Relaxed structures from a DFT study of a free-standing 2.05 nm diameter [100] nanowire of TaP (I41md); 70 atoms per repeat

They can include metastable forms, forms that only their symmetry keeps from distorting, and reference structures, such as a clean host or a free molecule. Many lattices were held, and may come from another functional.

A wire (35 P and 35 Ta atoms), relaxed in PBEsol:
70
Lattice="3.3248 0 0 0 31.2 0 0 -15.6 27.02" pbc="T F F"
P 1.662 4.881 4.43
P 1.662 8.213 4.419
P 1.662 11.541 4.453
Ta 0 6.577 5.386
Ta 0 9.838 5.393
Ta 0 3.454 5.52
Ta 0 12.937 5.552
P 1.662 3.317 7.308
P 1.662 6.596 7.272
P 1.662 9.87 7.281
P 1.662 13.202 7.347
Ta 0 1.772 8.211
Ta 0 4.957 8.222
Ta 0 8.231 8.216
Ta 0 11.523 8.225
Ta 0 14.788 8.316
P 0 -0.131 9.762
P 0 16.504 9.953
P 0 3.264 10.103
P 0 6.58 10.111
P 0 9.876 10.11
P 0 13.195 10.133
Ta 1.662 1.519 10.95
Ta 1.662 4.912 11.028
Ta 1.662 8.221 11.033
Ta 1.662 11.528 11.04
Ta 1.662 14.877 11.003
Ta 1.662 -1.357 11.155
P 0 -1.74 12.892
P 0 1.599 12.863
P 0 4.896 12.899
P 0 8.21 12.906
P 0 11.527 12.907
P 0 14.913 12.94
Ta 1.662 -0.089 13.84
Ta 1.662 3.228 13.801
Ta 1.662 6.556 13.82
Ta 1.662 9.859 13.819
Ta 1.662 13.185 13.806
Ta 1.662 16.411 14.053
P 1.662 -1.688 15.68
P 1.662 1.584 15.712
P 1.662 4.906 15.692
P 1.662 8.21 15.7
P 1.662 11.509 15.687
P 1.662 14.745 15.728
Ta 0 16.368 16.506
Ta 0 3.255 16.618
Ta 0 6.551 16.624
Ta 0 9.857 16.62
Ta 0 13.135 16.631
Ta 0 -0.082 16.65
P 1.662 16.457 18.401
P 1.662 3.324 18.473
P 1.662 6.582 18.497
P 1.662 9.878 18.493
P 1.662 13.152 18.49
P 1.662 0.054 18.605
Ta 0 1.698 19.331
Ta 0 14.811 19.253
Ta 0 8.234 19.426
Ta 0 11.534 19.444
Ta 0 4.933 19.456
P 0 3.217 21.322
P 0 6.587 21.35
P 0 9.899 21.347
P 0 13.299 21.277
Ta 1.662 11.624 22.028
Ta 1.662 4.882 22.064
Ta 1.662 8.244 22.117

A wire (35 P and 35 Ta atoms), relaxed in r2SCAN:
70
Lattice="3.3248 0 0 0 31.2 0 0 -15.6 27.02" pbc="T F F"
P 1.662 11.483 4.118
P 1.662 4.831 4.317
P 1.662 8.174 4.292
Ta 0 6.548 5.299
Ta 0 9.8 5.28
Ta 0 3.422 5.462
Ta 0 12.646 5.489
P 1.662 3.309 7.247
P 1.662 6.597 7.202
P 1.662 9.884 7.199
P 1.662 13.397 7.18
Ta 0 11.586 8.129
Ta 0 1.777 8.153
Ta 0 4.957 8.178
Ta 0 8.248 8.157
Ta 0 14.859 8.341
P 0 -0.154 9.688
P 0 16.574 9.958
P 0 3.252 10.071
P 0 6.594 10.076
P 0 9.906 10.058
P 0 13.222 10.09
Ta 1.662 1.496 10.923
Ta 1.662 4.914 11.011
Ta 1.662 8.24 11.015
Ta 1.662 11.554 11.016
Ta 1.662 14.904 10.987
Ta 1.662 -1.38 11.094
P 0 -1.803 12.821
P 0 1.565 12.854
P 0 4.893 12.899
P 0 8.222 12.909
P 0 11.552 12.906
P 0 14.971 12.94
Ta 1.662 -0.16 13.831
Ta 1.662 3.207 13.809
Ta 1.662 6.559 13.847
Ta 1.662 9.875 13.846
Ta 1.662 13.217 13.823
Ta 1.662 16.474 14.097
P 1.662 -1.746 15.686
P 1.662 1.533 15.71
P 1.662 4.898 15.727
P 1.662 11.529 15.732
P 1.662 14.789 15.747
P 1.662 8.219 15.759
Ta 0 16.432 16.522
Ta 0 3.215 16.642
Ta 0 -0.163 16.655
Ta 0 6.545 16.704
Ta 0 9.875 16.708
Ta 0 13.178 16.674
P 1.662 16.572 18.447
P 1.662 3.283 18.507
P 1.662 13.208 18.539
P 1.662 6.57 18.608
P 1.662 9.903 18.613
P 1.662 -0.056 18.655
Ta 0 1.618 19.327
Ta 0 14.895 19.269
Ta 0 4.868 19.557
Ta 0 8.237 19.587
Ta 0 11.613 19.559
P 0 13.461 21.347
P 0 3.061 21.373
P 0 6.508 21.562
P 0 9.988 21.575
Ta 1.662 4.724 22.094
Ta 1.662 8.245 22.131
Ta 1.662 11.787 22.072

A wire (35 P and 35 Ta atoms, net moment 0.4 μB), relaxed in r2SCAN:
70
Lattice="3.3248 0 0 0 31.2 0 0 -15.6 27.02" pbc="T F F"
P 1.662 11.5 4.102
P 1.662 4.883 4.294
P 1.662 8.198 4.296
Ta 0 6.577 5.297
Ta 0 9.819 5.287
Ta 0 3.45 5.398
Ta 0 12.645 5.485
P 1.662 3.256 7.199
P 1.662 6.582 7.204
P 1.662 9.878 7.205
P 1.662 13.368 7.193
Ta 0 11.576 8.138
Ta 0 1.76 8.18
Ta 0 4.93 8.165
Ta 0 8.237 8.158
Ta 0 14.861 8.323
P 0 -0.147 9.743
P 0 16.575 9.955
P 0 3.259 10.075
P 0 6.583 10.067
P 0 9.9 10.06
P 0 13.226 10.087
Ta 1.662 1.518 10.938
Ta 1.662 4.912 11.012
Ta 1.662 8.232 11.014
Ta 1.662 11.553 11.013
Ta 1.662 14.92 10.978
Ta 1.662 -1.412 11.102
P 0 -1.808 12.836
P 0 1.569 12.861
P 0 4.894 12.902
P 0 8.222 12.907
P 0 11.553 12.904
P 0 14.963 12.937
Ta 1.662 -0.155 13.833
Ta 1.662 3.21 13.815
Ta 1.662 6.56 13.848
Ta 1.662 9.877 13.845
Ta 1.662 13.217 13.824
Ta 1.662 16.468 14.085
P 1.662 -1.744 15.683
P 1.662 1.535 15.713
P 1.662 4.9 15.731
P 1.662 11.53 15.732
P 1.662 14.792 15.749
P 1.662 8.221 15.759
Ta 0 16.425 16.535
Ta 0 3.217 16.644
Ta 0 -0.16 16.656
Ta 0 6.547 16.705
Ta 0 9.878 16.707
Ta 0 13.178 16.672
P 1.662 3.283 18.509
P 1.662 13.209 18.539
P 1.662 16.57 18.456
P 1.662 6.571 18.609
P 1.662 9.903 18.613
P 1.662 -0.056 18.655
Ta 0 1.616 19.328
Ta 0 14.893 19.276
Ta 0 4.868 19.556
Ta 0 8.238 19.587
Ta 0 11.614 19.559
P 0 13.458 21.35
P 0 3.061 21.371
P 0 6.506 21.565
P 0 9.989 21.576
Ta 1.662 4.724 22.098
Ta 1.662 8.245 22.126
Ta 1.662 11.783 22.079
